Computed values

Within r²SCAN+rVV10 with HSE06 band edges, interstitial Ru in stibnite Sb2S3 in Pnma (remark: a lower state may be missing; less sure for a partly filled d or f shell; a charge may not be stable) is found to have a transition level above valence band (+4/+3) of 0.20 eV and a transition level below conduction band (+4/+3) of 1.63 eV. Within ωB97M-V/SMD//B3LYP-D4 with 12 explicit outer waters plus a DLPNO-CCSD(T) correction found without them, the reaction of [Cu(H2O)4]⁺ with C5H10NO2S⁻ in water yielding dissolved [Cu(C5H10NO2S)(H2O)2] plus 2 H2O (ligand, in any protonation state: L-methioninate) (remark: the same calculation in ωB97M-V/SMD missed its lab check; the method's mean absolute error on like measurements is 2.3 log units) is found to have a log10 of the binding constant at 25 °C of 9.8. Within binary-encounter-Bethe (BEB) theory on G0W0 levels//ωB97X-D3(BJ), gaseous Si(SiMe3)F2 (name: difluoro(trimethylsilyl)silicon) (remark: not checked against measurements) is found to have a total electron-impact ionization cross section at 10 eV of 0.242 Å², a total electron-impact ionization cross section at 12 eV of 0.656 Å², a total electron-impact ionization cross section at 15 eV of 2.02 Å², a total electron-impact ionization cross section at 20 eV of 5.91 Å², a total electron-impact ionization cross section at 30 eV of 11.7 Å² and a total electron-impact ionization cross section at 50 eV of 16.5 Å². the [TiCl(OH)(H2O)4]⁺ cation in water (octahedral, doublet) was studied in B3LYP-D4/C-PCM with 12 explicit outer waters, where its mean bond length from Ti to Cl equals 2.492 Å, its mean bond length from Ti to hydroxide equals 1.856 Å, its mean bond length from Ti to water equals 2.145 Å, its number of hydrogen bonds donated to the outer waters equals 8 and its number of hydrogen bonds accepted from the outer waters equals 3. An O atom (bonded to 2 Ga and 1 Zn; 3.23 Å from the defect) at interstitial H (charge -1; as a hydroxyl; nearest metals Zn at 2.5 Å, Ga at 2.6 Å, Ga at 2.6 Å, Zn at 2.7 Å and Zn at 2.9 Å) in amorphous Ga-Zn-O with Ga:Zn = 1:1 was studied in r2SCAN meta-GGA (remark: not checked against measurements; a learned potential made the glass; metals trap two of the electrons; without the cell's charged background, about 0.2 eV higher per unit of positive charge; with the core hole its sign may differ), where its initial-state O 1s binding-energy shift (relative to its element's mean in the defect-free film) equals -0.48 eV and its initial-state O 1s binding-energy shift (relative to the same atom without the defect) equals -0.05 eV. Within LAK with a full core hole on r²SCAN geometries, an O atom (neighbours Zn at 2.05 Å (which has 5 O), In at 2.14 Å (5 O), In at 2.17 Å (6 O), In at 2.17 Å (5 O); 3.39 Å from the defect) at an O vacancy (charge +2; the missing O was bonded to 3 In and 1 Zn; nearest metals Zn at 1.3 Å, In at 2.3 Å, In at 2.4 Å, In at 2.9 Å and Zn at 3.2 Å) in amorphous In-Zn-O with In:Zn = 5:1 (remark: such values missed their lab check; a learned potential made the glass; includes a lasting rearrangement of the glass) is found to have a shift of the onset of the O K-edge absorption (relative to the same atom without the defect) of -0.29 eV and a shift of the centroid of the O K-edge absorption (relative to the same atom without the defect) of -0.07 eV. Within HISS, Te_{O} in cubic indium oxide (net spin 1 μB at charge +5 and 0 μB at charge +4) (remark: one charge is never the lowest (negative U); it has rearranged away from the named sites; an unsure charge correction; such values missed their lab check) is found to have a relaxation energy (charge +5, from the geometry of charge +4) of 0.98 eV, a Huang Rhys factor (charge +5, from the geometry of charge +4) of 33, an effective phonon energy (charge +5, along the +5/+4 configuration coordinate) of 25 meV, a relaxation energy (charge +4, from the geometry of charge +5) of 1.08 eV, a Huang Rhys factor (charge +4, from the geometry of charge +5) of 36 and an effective phonon energy (charge +4, along the +5/+4 configuration coordinate) of 26 meV. the gas-phase oxidative addition MoHCp(CO)2 + Si2H6 → MoH(SiH3)2Cp(CO)2 was studied in transition-state theory with Eckart tunneling on ωB97M-V//ωB97X-D3(BJ) (remark: this method missed its lab check on rates; overstated, as the saddle lies below the reactants; may be far slower at low pressure), where its log10 of the rate constant in cm³ molecule⁻¹ s⁻¹ (100 °C, high-pressure limit) equals -11.0, its log10 of the rate constant in cm³ molecule⁻¹ s⁻¹ (200 °C, high-pressure limit) equals -11.8, its log10 of the rate constant in cm³ molecule⁻¹ s⁻¹ (300 °C, high-pressure limit) equals -12.3 and its log10 of the rate constant in cm³ molecule⁻¹ s⁻¹ (400 °C, high-pressure limit) equals -12.7.